Computed values

## a-Si$_{3}$N$_{4}$ with 4.3 NH$_{2}$/nm² and 4.3 NH/nm², reaction [C2H3O2]* + MoOF4 → F* + [C2H3O2]MoOF3 at a full inhibitor layer of acetic acid (bound by AcOH + NH2* → C2H3O2* + NH3; 4.3 per nm²), 1.16 nm² cell
optB88-vdW//r2SCAN+rVV10 results
remark: not checked against measurements; its edge-sharing tetrahedra may be unusually reactive; one patch of a glass that a learned potential made; the slab has a lower form
ΔE$_{rxn}$ (separated reactants → separated products): -0.09 eV

## reaction cyclo[C(CH2CH3)CH(O)CHCHCHCH]* → PhEt* + O* on Ru(10-11), PhEt: ethylbenzene
r2SCAN+rVV10//rev-vdW-DF2 results
remark: not checked against measurements
reaction energy at infinite separation of the adsorbed species: -1.32 eV

## the reaction SiH3I* → SiH3* + I* on Si-terminated NiSi2(111)
optB88-vdW//rev-vdW-DF2 results
remark: not checked against measurements
reaction energy at infinite separation of the adsorbed species: -0.99 eV

## clean Mo(110), reaction MoCl5 → MoCl4* + Cl* at a full inhibitor layer of methanethiol (bound by MeSH → CH3S* + ½ H2; 7.8 per nm²), less one molecule per cell,, 1.54 nm² cell
rev-vdW-DF2//r2SCAN+rVV10 results
remark: not checked against measurements; the inhibitors move aside, over an unknown barrier
adsorbed-product state energy with respect to the isolated reactants: -1.38 eV

## amorphous SiO$_{2}$ surface with an OH density of 4.1 nm⁻², reaction hexyne → C6H10(HO)* (in which the surface's Si-O bond parts, with what it took from the surface in brackets; hexyne = 3-hexyne), 1.45 nm² cell
optB88-vdW//r2SCAN+rVV10 results
remark: not checked against measurements; one patch of a glass that a learned potential made; the slab has a lower form
ΔE, separated reactants → adsorbed products, annealed surface: -1.06 eV

## bimolecular surface reaction of Rh(PF$_{3}$)$_{2}$ and AlH$_{3}$Cl adsorbates to RhH(PF$_{3}$)$_{2}$ and AlH$_{2}$Cl adsorbates on the (111) face of rhodium
rev-vdW-DF2 results
remark: this method puts whole depositions too far uphill; a bond is so stretched that an adsorbate may be little more than its pieces; a ligand is bound by another atom than usual
reaction energy at infinite separation of the adsorbed species: -0.14 eV

## Si(100)-(2×1), with one H on each dimer atom, reaction MoCp2H2 → MoH(C5H5)2* + H* (opening one of the surface's Si-Si bonds; MoCp2H2 = bis(cyclopentadienyl)dihydridomolybdenum), 1.18 nm² cell
r2SCAN+rVV10 results
remark: not checked against measurements
adsorbed-product state energy with respect to the isolated reactants: -0.48 eV

## WH$_{2}$ + H → WH + H$_{2}$ reaction with all species adsorbed on W(110)
RPBE//rev-vdW-DF2 results
remark: this method puts whole depositions too far uphill
reaction energy at infinite separation of the adsorbed species: 1.26 eV

## clean Cu(111), reaction thiophene → C4H3S* + H* (by C-H scission), 0.88 nm² cell
RPBE//r2SCAN+rVV10 results
remark: not checked against measurements
ΔE, separated reactants → adsorbed products, annealed surface: 1.03 eV

## reaction Zn(C2H5)(acac)* → Zn(acac)* + C2H5* on Ir(111), acac: acetylacetonate
r2SCAN+rVV10//rev-vdW-DF2 results
remark: this method puts whole depositions too far uphill
reaction energy at infinite separation of the adsorbed species: -0.18 eV

## reaction Ti(C6H6)2* → Ti(cyclo[CCHCHCHCHCH])(C6H6)* + H* on Si-terminated TiSi(210) (axes b < c < a)
optB88-vdW//rev-vdW-DF2 results
remark: this method puts whole depositions too far uphill
reaction energy at infinite separation of the adsorbed species: -0.49 eV

## surface reaction CH$_{3}$C(CH$_{2}$)CH$_{3}$(ads) → CH$_{3}$C(CH$_{2}$)CH$_{2}$(ads) + H(ads) on the Mo/N-terminated (001) plane of β-Mo$_{2}$N
r2SCAN+rVV10//rev-vdW-DF2 results
remark: not checked against measurements
reaction energy at infinite separation of the adsorbed species: -0.35 eV

## elementary step CHOH* → CH* + OH* on NiAl(110) with mixed Al/Ni termination
optB88-vdW//rev-vdW-DF2 results
remark: not checked against measurements
reaction energy at infinite separation of the adsorbed species: -1.23 eV

## otherwise H-covered Si0.5Ge0.5(001)-2×1, strained to the lattice of Si (−2.0%), reaction Cl* + H* → HCl(g) (recombinative desorption) at the two atoms of one dimer (Ge-Cl and Ge-H), 2.36 nm² cell
HSE06-D3(BJ)//r2SCAN+rVV10 results
remark: not checked against measurements; one random arrangement of the alloy
reaction energy to the separated products: 2.08 eV
reaction energy with products still adsorbed: 1.77 eV
E$_{des}$ of the gaseous product: 0.31 eV

## fluorine-doped silicate glass (SiOF) with 7 at% F (Si$_{36}$F$_{8}$O$_{68}$ supercell), reaction Si-F + H2 → Si-H + HF of one molecule with one Si-F bond, mean over 3 typical bonds
PBE0-D3(BJ) on r2SCAN+rVV10 geometries results
remark: the same calculation in r2SCAN+rVV10 missed its lab check on reaction energies; the glass is a bond-switching model
overall reaction energy from the separated molecule and glass to the reacted glass and gaseous by-product (negative if exothermic): 1.28 eV